At the r2SCAN level, an N-vacancy–2F complex near the interface of an Al2O3 overlayer on Al0.25Ga0.75N(0001) (1.5 Å from the Al2O3/Ga-face Al0.25Ga0.75N(0001) interface (interface 1), on the Al0.25Ga0.75N side) (remark: one site in one model; not checked against measurements) shows an E_bind(2 F) referenced to free atoms, positive for binding, q = -1 for both initial and final states of 10.36 eV.

According to RPBE//rev-vdW-DF2, the reaction HCHO* → CH2* + O* on Ru(0001) precovered with 1.9 chd per nm² (1.59 nm² cell, chd: 1,3-cyclohexadiene) has a transition-state energy relative to the adsorbed reactant of 0.95 eV and an activation barrier for the back reaction starting from separately adsorbed products of 1.86 eV.

According to r²SCAN with half a core hole, an O atom (of a hydroxyl; neighbours In at 2.15 Å (which has 5 O), Zn at 2.30 Å (5 O), In at 2.42 Å (5 O); H at 0.974 Å; 0.97 Å from the defect) at interstitial H (charge +1; as a hydroxyl; nearest metals Zn at 2.6 Å, In at 2.6 Å, In at 2.7 Å, Zn at 2.9 Å and Ga at 3.2 Å) in amorphous InGaZnO4 cooled from the melt at 270 K/ps (remark: such values missed their lab check; a learned potential made the glass; includes a lasting rearrangement of the glass) has a defect-induced shift of the same atom's O K-edge onset of 1.72 eV and an O K-edge XANES centroid shift (same atom, with defect minus without) of 1.04 eV.

At the PBEsol ΔSCF on r²SCAN+rVV10 geometries level, a surface F atom (bonded to Al, and to Ga of the adsorbate; 0.1 Å below the adsorbate-free surface's top heavy atom; one of 2 alike) beside reacted GaMe3 (split into C2H6Ga (on Al and F) and CH3 (on Al)) on F/AlN(0001) at θ = 0.75 F per surface Al (adsorbed at a surface density of 1.00 × 10¹⁴ per cm²) (remark: its lab check passed, but had no case like this; the slab has an unscreened polarization field; the slab's own field lowers the top's lines by roughly 0.55 eV against the substrate's; other products may be lower) shows a F 1s core-level binding energy (CLBE, from the surface's pre-adsorption vacuum level, aligned to one measured peak) of 692.11 eV.

At the r²SCAN+rVV10 level, the reaction O-Ti(C5H5)(NMe2)2* + H2O → O-Ti(C5H5)(NMe2)(OH)* + HNMe2 (co-reactant's ligand exchange; following O-H* + TiCp(NMe2)3 → O-Ti(C5H5)(NMe2)2* + HNMe2; the grafted Ti is bonded to one O of the surface) on (101) face of α-cristobalite (SiO2) bearing 4.9 single silanols (≡Si–OH) per square nanometre (lateral cell size 1.63 nm²) shows an ε_HOMO of the starting slab relative to the vacuum level of -5.41 eV, a slab LUMO energy relative to vacuum before the reaction step of -2.15 eV, a change in the supercell dipole moment along the outward surface normal from the pre-reaction surface to the TS of 0.04 e Å and a transition-state Hirshfeld charge of the reacting titanium atom of 0.91 e.

According to harmonic transition-state theory on rev-vdW-DF2, the reaction HCOOH* → COOH* + H* on Ir(211) precovered with 1.6 (EtCp) per nm² (1.82 nm² cell) (remark: this method missed its lab check on clean surfaces' barriers; any barrier to entering the layer is left out) has a log10(reaction probability per collision from the gas) at 300 °C, site blocking by the layer ignored of 0.0.

At the PBEsol on r²SCAN geometries level, the recoil ejection of AlH from the surface of aluminum (111) (clean starting surface, added hydrogen coverage 7.3 nm⁻²) (outward-normal kick to the whole AlH group, 2 Al-Al and 3 Al-H bonds to the surface, Al 1.58 Å below the highest atom, 0.83 nm² cell, 0 K) (remark: the same calculation in r2SCAN missed its lab check on differences between elements' cohesive energies) shows an unrelaxed removal energy of neutral AlH (all atoms fixed) of 4.58 eV.

According to rev-vdW-DF2 on r²SCAN+rVV10 geometries, the reaction Hf-O + NH3 → Hf-NH2 + H-O of one molecule with one Hf-O bond in amorphous La2Hf2O7 (lowest found in a search over such bonds) (remark: barely checked against measurements; a learned potential made the glass; probably about 0.2 eV too low, to judge by coupled cluster on molecules; the search is unsure in glasses with a metal; the attacked bond doesn't fully break; a higher saddle may lie on the way) has a transition-state energy relative to the gas-phase molecule and pristine glass of 0.87 eV.